crystal & system & functional & remark & defect charge transition energy (+2/+1) above the valence band edge of orthorhombic Hf$_{0.5}$Zr$_{0.5}$O$_{2}$ [eV] & defect charge transition energy (+1/0) above the valence band edge of orthorhombic Hf$_{0.5}$Zr$_{0.5}$O$_{2}$ [eV] & defect charge transition energy (0/-1) above the valence band edge of orthorhombic Hf$_{0.5}$Zr$_{0.5}$O$_{2}$ [eV] & defect charge transition energy (-1/-2) above the valence band edge of orthorhombic Hf$_{0.5}$Zr$_{0.5}$O$_{2}$ [eV] \\
\hline
V_O near the orthorhombic Hf$_{0.5}$Zr$_{0.5}$O$_{2}$(100)/amorphous SiO$_{2}$ interface & 5.9 Å from interface 1, on the orthorhombic Hf$_{0.5}$Zr$_{0.5}$O$_{2}$ side & TASK & one site in one model; the same calculation in HSE06 missed its lab check & 3.18 & 3.70 & 4.63 & 4.66 \\